{"compound": "H/Co(0001) (1 ML, fcc hollow)", "system": "surface Co atom (bonded to 12 Co; 2.0 Å below the surface's top heavy atom; one of 16 alike)", "method": "RPBE ΔSCF on r2SCAN+rVV10 geometries", "remark": "about the mean of a spin-split line", "Co 2p3/2 CLS relative to the substrate component [eV]": -0.02}
{"compound": "gas-phase dissociative electron attachment e⁻ + Ru(chd)(CO) → Ru(chd)⁻ + CO", "system": "chd: 1,3-cyclohexadiene", "method": "ωB97M-V//ωB97X-D3(BJ)", "remark": "not checked against measurements", "thermodynamic threshold energy at 0 K [eV]": 1.83}
{"compound": "gallium zinc oxide (amorphous, 5 Ga per 1 Zn)", "system": "O atom (bonded to 2 Ga; 2.74 Å from the defect) at interstitial H (charge -1; as H on metal; nearest metals Ga at 1.6 Å, Ga at 2.5 Å, Ga at 2.8 Å, Ga at 3.0 Å and Ga at 3.3 Å)", "method": "HSE06 on r2SCAN geometries", "remark": "such values missed their lab check; a learned potential made the glass; usually not the lowest form at this charge; the sign means little, as η is near 1", "¹⁷O quadrupole coupling constant (C_Q) [MHz]": -5.46}
{"compound": "gas-phase oxidative addition Ir(C2H4)(acac) + NH3 → IrH(C2H4)(acac)(NH2)", "system": "acac: acetylacetonate", "method": "PBE0-D3(BJ)//ωB97X-D3(BJ)", "remark": "the same calculation in ωB97M-V missed its lab check on activation energies", "Δ‡H at 298 K (singlet PES, referenced to separated reactants) [kJ/mol]": -64.3}
{"compound": "reaction AlH(Cp)* → AlH* + (Cp)* on Al-terminated RuAl(100)", "method": "RPBE//rev-vdW-DF2", "remark": "DFT didn't follow the whole path", "transition-state energy relative to the adsorbed reactant [eV]": 0.45}
{"compound": "yttrium-doped ZrO2, monoclinic P21/c polymorph, 6.25% cation-site substitution, 1.56% of O sites vacant as compensation", "system": "film constrained in plane to the (001) net of the polar phase, biaxially strained by +2%, own lowest-energy orientation, alloy modeled by one Zr30Y2O63 SQS", "method": "HSE06 on r2SCAN+rVV10 geometries", "remark": "not checked against measurements", "calculated VBM–CBM gap (counting any defect levels) [eV]": 5.1}
{"compound": "gas-phase dissociation MoO2Cl(NMe2) → MoOCl(NMe2) + O", "method": "ωB97M-V//ωB97X-D3(BJ)", "remark": "not checked against measurements; a ground state's spin is unsure", "ΔE_diss(0 K) [eV]": 6.28}
{"compound": "amorphous 1:1:4 indium-gallium-zinc oxide", "system": "O atom (of a hydroxyl; neighbours Zn at 2.02 Å (which has 4 O), In at 2.10 Å (4 O), Zn at 2.34 Å (5 O); H at 1.009 Å; 1.01 Å from the defect) at interstitial H (charge -1; as a hydroxyl; nearest metals In at 2.5 Å, Zn at 2.7 Å, Zn at 2.7 Å, Zn at 2.7 Å and Zn at 2.7 Å)", "method": "HSE06 on r2SCAN geometries", "remark": "such values missed their lab check; a learned potential made the glass; metals trap two of the electrons, and in HSE06 such forms are almost never as stable as charge +1; includes a lasting rearrangement of the glass; the sign means little, as η is near 1", "¹⁷O quadrupole coupling constant (C_Q) [MHz]": 4.84, "η (EFG)": 0.85}
{"compound": "gas-phase reaction SnH2(py) → SnH2 + pyridine", "system": "py: pyridine", "method": "PBE0-D3(BJ)", "interatomic distance from tin to the nitrogen atom of the leaving ligand in the reactant [Å]": 2.349, "total Wiberg-Mayer bond order to the dissociating ligand": 0.44, "relaxed bond force constant k_relaxed for the bond that dissociates [N/m]": 82, "q_Bader(leaving ligand) in the reactant [e]": 0.09, "electronic dissociation energy with fragments kept at their geometries in the reactant [kJ/mol]": 106}
{"compound": "gallium-doped tetragonal ZrO2 (space group P42/nmc) with Ga on 6.25% of its cation sites and compensating vacancies on 1.56% of its O sites", "system": "film constrained in plane to the (001) net of the polar phase, biaxially strained by 0%, own lowest-energy orientation, alloy modeled by one Zr30Ga2O63 SQS", "method": "r2SCAN+rVV10", "remark": "not checked against measurements", "average high-frequency dielectric constant ε_∞": 4.99}
{"compound": "bismuth-doped ZrO2, monoclinic P21/c polymorph, 6.25% cation-site substitution, 1.56% of O sites vacant as compensation", "system": "no applied stress, one SQS realization with cell contents Zr30Bi2O63", "method": "r2SCAN+rVV10", "remark": "not checked against measurements", "average high-frequency dielectric constant ε_∞": 5.00}
{"compound": "Ti(N(CH3)2)2(NH2)Cl2 adsorbed on N/Ti-terminated TiN(100)", "method": "RPBE//rev-vdW-DF2", "remark": "the same calculation in rev-vdW-DF2 missed its lab check", "formation energy (reference states: Ti(s), CH4(g), NH3(g), HCl(g), H2(g)) [eV]": 0.07}
{"compound": "indium zinc oxide (amorphous, 1 In per 1 Zn)", "system": "In atom (bonded to 6 O; 3.93 Å from the defect) at interstitial H (charge +1; as a hydroxyl; nearest metals Zn at 2.4 Å, Zn at 2.6 Å, In at 2.6 Å, In at 2.8 Å and In at 3.0 Å)", "method": "LAK on r2SCAN geometries", "remark": "such values missed their lab check, which had only other elements; a learned potential made the glass", "¹¹⁵In quadrupolar coupling constant C_Q [MHz]": -242}
{"compound": "the reaction BC* → B* + C* on Si-terminated tetragonal MoSi2(112)", "method": "harmonic transition-state theory on rev-vdW-DF2", "remark": "this method missed its lab check on barriers; the saddle has no imaginary mode on a rigid slab; the surface itself rearranges", "log10 k_f(200 °C) in s⁻¹": -6.1, "log10 k_f(300 °C) in s⁻¹": -2.8, "log10 k_f(400 °C) in s⁻¹": -0.4}
{"compound": "CdTe", "space_group": "No. 216", "system": "glide on (111) with slip vector 1/6[11-2], glide set, p = 2×10²⁰ cm⁻³", "method": "PBEsol on r2SCAN geometries", "remark": "not checked against measurements", "γ_usf with in-plane atomic positions held fixed and relaxation along the plane normal [mJ/m²]": 509, "generalized stacking fault energy (GSFE) at the end of the slip path, relaxed only normal to the fault plane [mJ/m²]": 11.5}
{"compound": "first-order saddle point on the gas-phase addition pathway from VOCl3 + SiH4 to VH(SiH3O)Cl3", "system": "singlet PES", "method": "ωB97X-D3(BJ)", "breaking Si–H bond length [Å]": 1.83, "Si-H Mayer bond order (breaking bond)": 0.29, "r_V–H (forming bond) [Å]": 1.64, "forming-bond V-H Mayer BO": 0.63, "r_Si–O (forming bond) [Å]": 1.95, "forming-bond Si-O Mayer BO": 0.55}